First-principles data

We ran r2SCAN on HSE06 geometries on Au on Si's site next to Ge on Si's site in diamond cubic Si (Fd-3m) (charge +1, spin 1, about Cs symmetry, nucleus: Si with 3 Si at 2.34 to 2.37 Å and 1 Au at 2.43 Å, 2.43 Å from the atom with the most spin, mean of 2 alike) (remark: the ground state is unsure; the isotropic part lacks core polarization) and found that its isotropic hyperfine constant a(²⁹Si) is -39.6 MHz and its axial component b of the ²⁹Si hyperfine tensor (A∥ = a + 2b) is -13.8 MHz.

When a technetium dopant on a silicon site (TcSi) in alpha-quartz silicon(IV) oxide (charge +1, spin 1, about C2 symmetry, nucleus: Si with 4 O at 1.59 to 1.66 Å, 3.23 Å from the atom with the most spin, mean of 2 alike) is calculated with r2SCAN on HSE06 geometries (remark: the isotropic part lacks core polarization), the isotropic hyperfine constant a(²⁹Si) is -7.18 MHz and the axial component b of the ²⁹Si hyperfine tensor (A∥ = a + 2b) is -1.00 MHz.

We ran r2SCAN on HSE06 geometries on a technetium dopant on a silicon site (TcSi) in 4H-carborundum (4H polytype, charge 0, spin 1/2, on the quasi-cubic site of Si, about C1 symmetry, nucleus: Si with 4 C at 1.88 to 1.89 Å, 3.09 Å from the atom with the most spin, mean of 2 alike) (remark: the isotropic part lacks core polarization) and found that its isotropic hyperfine constant a(²⁹Si) is -45.0 MHz and its axial component b of the ²⁹Si hyperfine tensor (A∥ = a + 2b) is -3.34 MHz.

We ran PBEsol on HSE06 geometries on the silicon-silicon pair (SiAl–SiAl) in α-aluminum(III) oxide (charge +1, spin 1/2, about C1 symmetry, nucleus: Si with 6 O at 1.70 to 1.89 Å, part of the defect, 3.77 Å from the atom with the most spin) (remark: this charge is never the stable one; the isotropic part lacks core polarization) and found that its isotropic hyperfine constant a(²⁹Si) is -43.6 MHz and its axial component b of the ²⁹Si hyperfine tensor (A∥ = a + 2b) is -1.12 MHz.

When the nitrogen-phosphorus pair (NO–PSi) in zirconium(IV) silicate (I41/amd) (charge -1, spin 1/2, about C1 symmetry, nucleus: Si with 4 O at 1.61 to 1.63 Å, 3.68 Å from the atom with the most spin) is calculated with HSE06 (remark: this charge is never the stable one; the isotropic part lacks core polarization), the isotropic hyperfine constant a(²⁹Si) is -0.08 MHz and the axial component b of the ²⁹Si hyperfine tensor (A∥ = a + 2b) is -0.59 MHz.

We ran r2SCAN on HSE06 geometries on an iridium interstitial defect (Ir_i) in β-trisilicon tetranitride (charge -2, spin 1/2, about C3h symmetry, nucleus: Si with 4 N at 1.78 to 1.86 Å and 1 Ir at 2.45 Å, 2.45 Å from the atom with the most spin, mean of 3 alike) (remark: this charge is never the stable one; the isotropic part lacks core polarization) and found that its isotropic hyperfine constant a(²⁹Si) is -6.39 MHz and its axial component b of the ²⁹Si hyperfine tensor (A∥ = a + 2b) is -4.49 MHz.

We ran PBEsol on HSE06 geometries on the silicon-tungsten pair (SiHf–WHf) in ordered Hf0.5Zr0.5O2 (Pc) (polar orthorhombic phase, Hf and Zr in alternate (001) planes, charge 0, spin 1, about C1 symmetry, nucleus: Si with 4 O at 1.65 to 1.70 Å, part of the defect, 4.15 Å from the atom with the most spin) (remark: the isotropic part lacks core polarization) and found that its isotropic hyperfine constant a(²⁹Si) is -1.40 MHz and its axial component b of the ²⁹Si hyperfine tensor (A∥ = a + 2b) is -0.28 MHz.

We ran HSE06 on the phosphorus-yttrium pair (PSi–YHf) in zircon-type hafnium(IV) silicate (charge -1, spin 1/2, about C1 symmetry, nucleus: Si with 4 O at 1.62 to 1.63 Å, 5.47 Å from the atom with the most spin) (remark: this charge is never the stable one; the isotropic part lacks core polarization) and found that its isotropic hyperfine constant a(²⁹Si) is -1.88 MHz and its axial component b of the ²⁹Si hyperfine tensor (A∥ = a + 2b) is -0.23 MHz.